First-principles data

When In2Al2P3As [Fmm2] is calculated with DFT-r2SCAN, the cell length a is 8.089 angstrom, the lattice constant b is 8.119 angstrom and the lattice constant c is 11.48 angstrom.

We ran DFT-HSE06 on an antimony-for-selenium substitution in CaSeO3 [P21/c] (1 of 8 replaced) and found that its theoretical max. energy gap near E_F is 3.344 eV, its theoretical HOMO-LUMO gap is 1.748 eV, its total spin magnetic moment of the cell is 1 μB and its maximum site-projected spin moment is 0.165 μB.

When a neutral interstitial oxygen atom in CsNaHgF6 [P312] (27 atoms per supercell, pure elements as reference) is calculated with SevenNet-l3i5 (machine-learned potential), the ΔE_f is 1.34 eV.

When a tantalum-for-zirconium substitution (15-fold site) in MgZr3N [Cmcm] (1 of 18 replaced) is calculated with DFT-HSE06, the substitutional energy is 0.80 eV.

We ran DFT-PBEsol on the (100) surface of Fe3Ni2 [Pmna] (4.0 Å film) and found that its vacuum work function is 4.86 eV.

When S substituting for N (next to 3 Hf and 3 Zr) in Hf3ZrC3N [Cm] (1 in 6) is calculated with OFR2 (remark: doubtful: it includes the strain energy of another functional's geometry), the substitutional energy is 1.77 eV.

We ran SevenNet-l3i5 (machine-learned potential) on a neutral ruthenium vacancy (site 2 of 3) in Sc4Ru3In [P4/mmm] (32 atoms per supercell, pure elements as reference) and found that its ΔE_f is 0.98 eV.

When the (110) surface of NbCo2Al3 [P4/mmm] (4.0 Å film) is calculated with DFT-r2SCAN, the density of states within about 0.2 eV of the Fermi energy is 0.695 states/eV per atom.

When Hf2SnSe4Te2 [P3m1] is calculated with r2SCAN-L, the density of states within about 0.4 eV of the Fermi energy is 0.175 states/eV per atom.

When a neutral germanium vacancy (site 3 of 3) in ordered Sn0.375Si0.125Ge0.5 [Amm2] (32 atoms per supercell, pure elements as reference) is calculated with SevenNet-0 (machine-learned potential), the ΔE_f is 0.81 eV.

We ran GAM on a neutral ruthenium vacancy in YMnRuC2 [I-4m2] (25-site supercell) and found that its density of states within about 0.4 eV of the Fermi energy is 0.552 states/eV per atom, its spin polarization P close to the Fermi level is -21.27 % and its maximum site-projected spin moment is 1.411 μB.

When a carbon-for-phosphorus substitution (8-fold site) in Sr3Cd2P4 [C2/m] (1 of 16 replaced) is calculated with DFT-r2SCAN, the theoretical HOMO-LUMO gap is 0.000 eV.

When Te substituting for I (next to 5 Na and 1 Tl) in Na3TlI4 [Cmmm] (6.25% Te) is calculated with DFT-PBEsol, the theoretical max. energy gap near E_F is 2.348 eV and the theoretical HOMO-LUMO gap is 0.235 eV.

When a (11-20)-oriented slab of BaLaAu4 (ca. 7 Å thick, in the ordered crystal's own setting, outermost Au sites occupied by Pt) is calculated with DFT-HSE06, the theoretical energy band gap is 0.00 eV.

When Rb substituting for Ba (6-fold site) in Ba3V2O8 [R-3m] (1 in 6) is calculated with DFT-r2SCAN, the total spin magnetic moment of the cell is 1 μB and the maximum site-projected spin moment is 0.275 μB.

When the (100) surface of Pd2PtGe2 [Cmc21] (3.8 Å film) is calculated with DFT-HSE06, the theoretical energy band gap is 0.00 eV.